According to r2SCAN+rVV10 shifted to the HSE06 gap, orthorhombic Ba3PtSe2 (Immm) has a n(0) of 2.54, a high-frequency relative permittivity of 6.44, a n at 589 nm of 2.86, an optical anisotropy Δn in the long-wavelength limit of 0.034, a birefringence (λ = 589 nm) of 0.090 and a photon energy at which the direct absorption coefficient reaches 1 μm⁻¹ of 2.70 eV.

At the r2SCAN+rVV10 shifted to the HSE06 gap level, monoclinic V2Se3 (C2/m) shows a n(0) of 4.85, a high-frequency relative permittivity of 23.5, a n at 589 nm of 3.47, an optical anisotropy Δn in the long-wavelength limit of 2.053, a birefringence (λ = 589 nm) of 0.356 and a photon energy at which the direct absorption coefficient reaches 1 μm⁻¹ of 0.38 eV.

At the r2SCAN shifted to the HSE06 gap+SOC level, trigonal KAgTeBr6 (P312) shows a n(0) of 2.15, a high-frequency relative permittivity of 4.63, a n at 589 nm of 2.34, an optical anisotropy Δn in the long-wavelength limit of 0.064, a birefringence (λ = 589 nm) of 0.116 and a photon energy at which the direct absorption coefficient reaches 1 μm⁻¹ of 2.65 eV.

According to r2SCAN shifted to the HSE06 gap, CaMg30ZnO32 (P4/mmm) has a n(0) of 1.70, a high-frequency relative permittivity of 2.90, a n at 589 nm of 1.72, an optical anisotropy Δn in the long-wavelength limit of 0.001, a birefringence (λ = 589 nm) of 0.001 and an Abbe number (νd) of 65.

At the r2SCAN+U shifted to the HSE06 gap level, tetragonal GaCrMoO6 (P42nm) shows a n(0) of 2.52, a high-frequency relative permittivity of 6.35, a n at 589 nm of 2.77, an optical anisotropy Δn in the long-wavelength limit of 0.112, a birefringence (λ = 589 nm) of 0.068 and a photon energy at which the direct absorption coefficient reaches 1 μm⁻¹ of 2.29 eV.

According to r2SCAN+U+rVV10 shifted to the HSE06 gap, RbCuFe2Br8 (C2/m) has a n(0) of 2.13, a high-frequency relative permittivity of 4.55, a n at 589 nm of 2.83, an optical anisotropy Δn in the long-wavelength limit of 0.175, a birefringence (λ = 589 nm) of 1.166 and a photon energy at which the direct absorption coefficient reaches 1 μm⁻¹ of 1.84 eV.

According to r2SCAN+rVV10 shifted to the HSE06 gap, triclinic KTcBr5 (P-1) has a n(0) of 2.31, a high-frequency relative permittivity of 5.32, a n at 589 nm of 2.77, an optical anisotropy Δn in the long-wavelength limit of 0.044, a birefringence (λ = 589 nm) of 0.261 and a photon energy at which the direct absorption coefficient reaches 1 μm⁻¹ of 2.12 eV.

At the r2SCAN+rVV10 shifted to the HSE06 gap level, monoclinic C7H7BO3 (Cc) shows a n(0) of 1.81, a high-frequency relative permittivity of 3.27, a n at 589 nm of 1.88, an optical anisotropy Δn in the long-wavelength limit of 0.498, a birefringence (λ = 589 nm) of 0.593 and an Abbe number (νd) of 14.

According to r2SCAN shifted to the HSE06 gap, triclinic potassium tricyanomethanide (P-1) has a n(0) of 1.63, a high-frequency relative permittivity of 2.67, a n at 589 nm of 1.66, an optical anisotropy Δn in the long-wavelength limit of 0.362, a birefringence (λ = 589 nm) of 0.395 and an Abbe number (νd) of 29.

According to r2SCAN+U shifted to the HSE06 gap, trigonal Rb2WF6 (P-3m1) has a n(0) of 1.55, a high-frequency relative permittivity of 2.41, a n at 589 nm of 1.57, an optical anisotropy Δn in the long-wavelength limit of 0.025, a birefringence (λ = 589 nm) of 0.036 and a photon energy at which the direct absorption coefficient reaches 1 μm⁻¹ of 5.99 eV.

At the r2SCAN+rVV10 shifted to the HSE06 gap level, Ba2Zn2P3 (C2/m) shows a n(0) of 3.22, a high-frequency relative permittivity of 10.3, a n at 589 nm of 3.80, an optical anisotropy Δn in the long-wavelength limit of 0.133, a birefringence (λ = 589 nm) of 0.393 and a photon energy at which the direct absorption coefficient reaches 1 μm⁻¹ of 0.97 eV.

At the r2SCAN+rVV10 shifted to the HSE06 gap level, rhombohedral Li2TlTmCl6 (R-3) shows a n(0) of 1.73, a high-frequency relative permittivity of 3.01, a n at 589 nm of 1.76, an optical anisotropy Δn in the long-wavelength limit of 0.033, a birefringence (λ = 589 nm) of 0.038 and an Abbe number (νd) of 34.

At the r2SCAN+U+rVV10 shifted to the HSE06 gap level, tetragonal TlVBr2F (P4/mmm) shows a n(0) of 2.10, a high-frequency relative permittivity of 4.39, a n at 589 nm of 2.17, an optical anisotropy Δn in the long-wavelength limit of 0.075, a birefringence (λ = 589 nm) of 0.079 and a photon energy at which the direct absorption coefficient reaches 1 μm⁻¹ of 3.32 eV.

At the r2SCAN+U shifted to the HSE06 gap level, tetragonal Mg14NiAlO16 (P4/mmm) shows a n(0) of 1.73, a high-frequency relative permittivity of 3.00, a n at 589 nm of 1.75, an optical anisotropy Δn in the long-wavelength limit of 0.008, a birefringence (λ = 589 nm) of 0.013 and a photon energy at which the direct absorption coefficient reaches 1 μm⁻¹ of 4.84 eV.

At the r2SCAN+U+rVV10 shifted to the HSE06 gap level, trigonal RbCdCrBr6 (P312) shows a n(0) of 1.86, a high-frequency relative permittivity of 3.47, a n at 589 nm of 1.93, an optical anisotropy Δn in the long-wavelength limit of 0.038, a birefringence (λ = 589 nm) of 0.049 and an Abbe number (νd) of 15.

At the r2SCAN shifted to the HSE06 gap level, tetragonal ordered Ba0.8Ca0.2ZrO3 (I-42m) shows a n(0) of 2.03, a high-frequency relative permittivity of 4.13, a n at 589 nm of 2.07, an optical anisotropy Δn in the long-wavelength limit of 0.013, a birefringence (λ = 589 nm) of 0.015 and an Abbe number (νd) of 36.

At the r2SCAN shifted to the HSE06 gap level, orthorhombic Na2LiAuSe2 (Ibam) shows a n(0) of 2.18, a high-frequency relative permittivity of 4.75, a n at 589 nm of 2.30, an optical anisotropy Δn in the long-wavelength limit of 0.190, a birefringence (λ = 589 nm) of 0.220 and an Abbe number (νd) of 13.

At the r2SCAN shifted to the HSE06 gap level, cubic Fr2KSmF6 (Fm-3m) (remark: 4f levels left out) shows a n(0) of 1.51, a high-frequency relative permittivity of 2.28, a n at 589 nm of 1.52, an Abbe number (νd) of 83, a photon energy at which the direct absorption coefficient reaches 1 μm⁻¹ of 8.24 eV and a computed E_onset − Eg of 0.07 eV.

At the r2SCAN shifted to the HSE06 gap level, orthorhombic Sr2MgUS5 (Cmc21) shows a n(0) of 2.24, a high-frequency relative permittivity of 5.00, a n at 589 nm of 2.37, an optical anisotropy Δn in the long-wavelength limit of 0.167, a birefringence (λ = 589 nm) of 0.299 and a photon energy at which the direct absorption coefficient reaches 1 μm⁻¹ of 2.46 eV.

At the r2SCAN+U shifted to the HSE06 gap level, cubic Ba2CrTaO6 (Fm-3m) shows a n(0) of 2.14, a high-frequency relative permittivity of 4.59, a n at 589 nm of 2.19, an Abbe number (νd) of 31, a photon energy at which the direct absorption coefficient reaches 1 μm⁻¹ of 4.69 eV and a computed E_onset − Eg of 0.69 eV.

At the r2SCAN+U shifted to the HSE06 gap level, hexagonal CaNiO3 (P63mc) shows a n(0) of 2.41, a high-frequency relative permittivity of 5.80, a n at 589 nm of 2.59, an optical anisotropy Δn in the long-wavelength limit of 0.267, a birefringence (λ = 589 nm) of 0.315 and an Abbe number (νd) of 9.4.

At the r2SCAN+rVV10 shifted to the HSE06 gap level, rhombohedral Tl3Nd3NpS8 (R-3m) shows a n(0) of 2.45, a high-frequency relative permittivity of 6.01, a n at 589 nm of 2.63, an optical anisotropy Δn in the long-wavelength limit of 0.033, a birefringence (λ = 589 nm) of 0.061 and a photon energy at which the direct absorption coefficient reaches 1 μm⁻¹ of 2.76 eV.

According to r2SCAN+rVV10 shifted to the HSE06 gap, triclinic C18H16Cl2N4O2S2 (P-1) has a n(0) of 1.88, a high-frequency relative permittivity of 3.53, a n at 589 nm of 1.95, an optical anisotropy Δn in the long-wavelength limit of 0.452, a birefringence (λ = 589 nm) of 0.526 and an Abbe number (νd) of 15.

At the r2SCAN+rVV10 shifted to the HSE06 gap level, triclinic C10H24CdCl2N4S2 (P-1) shows a n(0) of 1.70, a high-frequency relative permittivity of 2.89, a n at 589 nm of 1.73, an optical anisotropy Δn in the long-wavelength limit of 0.245, a birefringence (λ = 589 nm) of 0.275 and an Abbe number (νd) of 34.

At the r2SCAN shifted to the HSE06 gap level, monoclinic CaSn(AsO4)2 (C2/m) shows a n(0) of 1.75, a high-frequency relative permittivity of 3.07, a n at 589 nm of 1.78, an optical anisotropy Δn in the long-wavelength limit of 0.058, a birefringence (λ = 589 nm) of 0.059 and an Abbe number (νd) of 46.

At the r2SCAN+rVV10 shifted to the HSE06 gap level, monoclinic Tl2HgSnBr4 (C2/m) shows a n(0) of 2.49, a high-frequency relative permittivity of 6.19, a n at 589 nm of 2.75, an optical anisotropy Δn in the long-wavelength limit of 0.142, a birefringence (λ = 589 nm) of 0.228 and a photon energy at which the direct absorption coefficient reaches 1 μm⁻¹ of 2.26 eV.

According to r2SCAN shifted to the HSE06 gap+SOC, hexagonal LaAu3(CN)6·3H2O (P63/mcm) has a n(0) of 2.06, a high-frequency relative permittivity of 4.26, a n at 589 nm of 2.46, an optical anisotropy Δn in the long-wavelength limit of 0.012, a birefringence (λ = 589 nm) of 0.466 and a photon energy at which the direct absorption coefficient reaches 1 μm⁻¹ of 2.03 eV.

At the r2SCAN+rVV10 shifted to the HSE06 gap level, rhombohedral NaB6C6N12H30I (R-3) shows a n(0) of 1.63, a high-frequency relative permittivity of 2.64, a n at 589 nm of 1.65, an optical anisotropy Δn in the long-wavelength limit of 0.148, a birefringence (λ = 589 nm) of 0.158 and an Abbe number (νd) of 42.

At the r2SCAN+rVV10 shifted to the HSE06 gap level, orthorhombic KTlCu2Br4 (I222) shows a n(0) of 2.00, a high-frequency relative permittivity of 4.01, a n at 589 nm of 2.08, an optical anisotropy Δn in the long-wavelength limit of 0.031, a birefringence (λ = 589 nm) of 0.015 and an Abbe number (νd) of 17.

According to r2SCAN+U+rVV10 shifted to the HSE06 gap, monoclinic KPbCoCl5 (C2/c) has a n(0) of 1.77, a high-frequency relative permittivity of 3.15, a n at 589 nm of 1.81, an optical anisotropy Δn in the long-wavelength limit of 0.025, a birefringence (λ = 589 nm) of 0.027 and an Abbe number (νd) of 26.

At the r2SCAN+U+rVV10 shifted to the HSE06 gap level, trigonal Rb3Hg2MnCl9 (P-3m1) shows a n(0) of 1.90, a high-frequency relative permittivity of 3.61, a n at 589 nm of 2.01, an optical anisotropy Δn in the long-wavelength limit of 0.007, a birefringence (λ = 589 nm) of 0.032 and a photon energy at which the direct absorption coefficient reaches 1 μm⁻¹ of 2.55 eV.

According to r2SCAN+rVV10 shifted to the HSE06 gap, tetragonal K3TlCl4 (I4/mmm) has a n(0) of 1.71, a high-frequency relative permittivity of 2.92, a n at 589 nm of 1.75, an optical anisotropy Δn in the long-wavelength limit of 0.028, a birefringence (λ = 589 nm) of 0.037 and an Abbe number (νd) of 25.